At the BEEF-vdW level, a Ti_Mo center in MoV3W3 [P-1] (1/4 substitution) shows a density of states within about 0.4 eV of the Fermi level of 0.898 states/eV per atom.
At the HISS level, MgPt2W [P4/mmm] shows a density of states within about 0.4 eV of the Fermi level of 0.371 states/eV per atom.
According to PBEsol, a neutral Zr_Ti center (site 3 of 5) in GeSi7Ti6Zr2 [Cm] (32-site supercell) has a density of states within about 0.4 eV of the Fermi level of 0.381 states/eV per atom.
According to r2SCAN, a neutral Va_Y center (next to 4 Pt and 12 Zn) in Pt2Y3Zn9 [C2/m] (28-site supercell) has a density of states within about 0.4 eV of the Fermi level of 0.455 states/eV per atom.
At the HSE06 level, a neutral Ni_Ir center in BIr2NiSc [P4/mmm] (30-site supercell) shows a density of states within about 0.4 eV of the Fermi level of 0.197 states/eV per atom.
According to r2SCAN, a neutral Ta vacancy in TaWCr2 [Fm-3m] (32-atom cell) has a density of states within about 0.4 eV of the Fermi level of 0.774 states/eV per atom.
According to vdW-DF-cx, Au8Hf3Sc3 [Amm2] has a density of states within about 0.4 eV of the Fermi level of 0.717 states/eV per atom.
According to HSEsol, a neutral Zr-on-Ta antisite (site 1 of 3) in ZrTa5Mo6 [C2/m] (24-atom cell) has a density of states within about 0.4 eV of the Fermi level of 0.860 states/eV per atom.